Relaxed structures from a DFT study of these cases:
- cleavage on the (10-10) plane of Ti2AlN (P63/mmc); MAX-phase structure
- the (10-10) surface of Ti2AlN (P63/mmc); MAX-phase structure, a corrugated cut whose sides interlock by 0.86 Å, with Al outermost on both sides

They can include metastable forms, forms that only their symmetry keeps from distorting, and reference structures, such as a clean host or a free molecule. Many lattices were held, and may come from another functional. Learned potentials proposed many of the starting structures, and made any amorphous part.

A slab (12 Al, 12 N and 24 Ti atoms), relaxed in r2SCAN with the first 13 atoms held:
48
Lattice="2.9761 0 0 0 13.617 0 0 0 28" pbc="T T F"
N 1.488 0 12.264
N 1.488 6.808 12.264
Ti 0 1.165 13.123
Ti 0 5.643 13.123
Al 0 10.213 13.123
Al 1.488 3.404 13.982
Ti 1.488 7.974 13.982
Ti 1.488 12.452 13.982
N 0 0 14.841
N 0 6.808 14.841
Ti 1.488 1.165 15.7
Ti 1.488 5.643 15.7
Al 1.488 10.213 15.7
Ti 0 8.053 6.442
Ti 0 12.372 6.442
N 1.488 6.826 7.007
N 1.488 13.599 7.007
Ti 0 1.064 7.921
Ti 0 5.744 7.921
Al 0 10.213 8.088
Al 1.488 3.404 8.796
Ti 1.488 7.982 8.859
Ti 1.488 12.444 8.859
N 0 0.02 9.689
N 0 6.788 9.689
Ti 1.488 1.17 10.548
Ti 1.488 5.638 10.548
Al 1.488 10.213 10.58
Al 0 3.404 11.41
Ti 0 7.968 11.406
Ti 0 12.458 11.406
Al 0 3.404 16.533
Ti 0 7.966 16.562
Ti 0 12.459 16.562
N 1.488 6.811 17.417
N 1.488 13.615 17.417
Ti 0 1.193 18.252
Ti 0 5.615 18.252
Al 0 10.213 18.28
Al 1.488 3.404 19.053
Ti 1.488 7.895 19.189
Ti 1.488 12.53 19.189
N 0 0.038 20.056
N 0 6.771 20.056
Ti 1.488 1.213 20.729
Ti 1.488 5.596 20.729
Al 1.488 10.213 20.687
Al 0 3.404 21.548

A slab (12 Al, 12 N and 24 Ti atoms), relaxed in r2SCAN with the first 14 atoms held:
48
Lattice="2.9761 0 0 0 13.617 0 0 0 29.7" pbc="T T F"
Ti 0 1.165 13.123
Ti 0 5.643 13.123
Al 0 10.213 13.123
Al 1.488 3.404 13.982
Ti 1.488 7.974 13.982
Ti 1.488 12.452 13.982
N 0 0 14.841
N 0 6.808 14.841
Ti 1.488 1.165 15.7
Ti 1.488 5.643 15.7
Al 1.488 10.213 15.7
Al 0 3.404 16.56
Ti 0 7.974 16.56
Ti 0 12.452 16.56
Ti 0 12.525 6.481
N 1.488 0.108 7.033
Ti 0 1.14 7.99
Al 0 10.154 8.063
Ti 1.488 12.435 8.819
Al 1.488 3.338 8.939
Ti 1.488 8.009 8.949
N 0 6.824 9.62
N 0 0.001 9.705
Ti 1.488 5.713 10.491
Ti 1.488 1.132 10.582
Al 1.488 10.233 10.584
Al 0 3.423 11.388
Ti 0 8.004 11.425
Ti 0 12.444 11.41
N 1.488 6.802 12.256
N 1.488 13.61 12.283
N 1.488 6.801 17.4
N 1.488 13.61 17.426
Ti 0 1.195 18.258
Ti 0 5.635 18.272
Al 0 10.232 18.295
Al 1.488 3.424 19.099
Ti 1.488 7.94 19.101
Ti 1.488 12.522 19.192
N 0 6.809 19.978
N 0 0.015 20.063
Ti 1.488 1.201 20.733
Al 1.488 10.147 20.744
Ti 1.488 5.627 20.864
Al 0 3.346 21.62
Ti 0 7.948 21.692
N 1.488 6.917 22.65
Ti 0 5.717 23.202

A slab (12 Al, 12 N and 24 Ti atoms), relaxed in r2SCAN with the first 13 atoms held:
48
Lattice="2.9761 0 0 0 13.617 0 0 0 28" pbc="T T F"
N 1.489 0 12.264
N 1.489 6.809 12.264
Ti 0.001 1.165 13.123
Ti 0.001 5.643 13.123
Al 0.001 10.213 13.123
Al 1.489 3.404 13.982
Ti 1.489 7.974 13.982
Ti 1.489 12.452 13.982
N 0.001 0 14.841
N 0.001 6.809 14.841
Ti 1.489 1.165 15.7
Ti 1.489 5.643 15.7
Al 1.489 10.213 15.7
Ti 0.001 8.054 6.44
Ti 0.001 12.371 6.44
N 1.489 6.828 7.003
N 1.489 13.597 7.003
Ti 0.001 1.062 7.919
Ti 0.001 5.746 7.919
Al 0.001 10.213 8.09
Al 1.489 3.404 8.791
Ti 1.489 7.982 8.858
Ti 1.489 12.443 8.858
N 0.001 0.021 9.688
N 0.001 6.788 9.688
Ti 1.489 1.172 10.546
Ti 1.489 5.637 10.546
Al 1.489 10.213 10.581
Al 0.001 3.404 11.411
Ti 0.001 7.966 11.405
Ti 0.001 12.46 11.405
Al 0.001 3.404 16.553
Ti 0.001 7.954 16.559
Ti 0.001 12.471 16.559
N 1.489 6.835 17.44
N 1.489 13.59 17.44
Al 0.001 10.213 18.092
Ti 0.001 1.153 18.274
Ti 0.001 5.656 18.274
Al 1.489 3.404 19.053
Ti 1.489 7.994 19.241
Ti 1.489 12.431 19.241
N 0.001 6.812 20.08
N 0.001 13.614 20.08
Al 0.001 10.213 20.622
Ti 1.489 1.181 20.728
Ti 1.489 5.628 20.728
Al 0.001 3.404 21.523

A slab (12 Al, 12 N and 24 Ti atoms), relaxed in r2SCAN with the first 10 atoms held:
48
Lattice="2.9761 0 0 0 13.617 0 0 0 28.8" pbc="T T F"
N 0 0 13.123
N 0 6.809 13.123
Ti 1.488 1.165 13.982
Ti 1.488 5.643 13.982
Al 1.488 10.213 13.982
Al 0 3.404 14.841
Ti 0 7.974 14.841
Ti 0 12.452 14.841
N 1.488 0 15.7
N 1.488 6.809 15.7
Al 0 10.213 6.469
Ti 1.488 7.966 7.257
Ti 1.488 12.46 7.257
N 0 0.068 7.894
N 0 6.741 7.894
Ti 1.488 1.123 8.827
Ti 1.488 5.685 8.827
Al 1.488 10.213 8.914
Al 0 3.404 9.703
Ti 0 7.98 9.695
Ti 0 12.446 9.695
N 1.488 0.019 10.549
N 1.488 6.79 10.549
Ti 0 1.169 11.415
Ti 0 5.64 11.415
Al 0 10.213 11.416
Al 1.488 3.404 12.264
Ti 1.488 7.967 12.251
Ti 1.488 12.459 12.251
Ti 0 1.158 16.573
Ti 0 5.651 16.573
Al 0 10.213 16.56
Al 1.488 3.404 17.407
Ti 1.488 7.977 17.408
Ti 1.488 12.448 17.408
N 0 6.827 18.275
N 0 13.599 18.275
Ti 1.488 1.171 19.129
Ti 1.488 5.637 19.129
Al 1.488 10.213 19.121
Al 0 3.404 19.91
Ti 0 7.932 19.997
Ti 0 12.494 19.997
N 1.488 6.876 20.93
N 1.488 13.549 20.93
Ti 0 1.158 21.567
Ti 0 5.651 21.567
Al 1.488 3.404 22.354
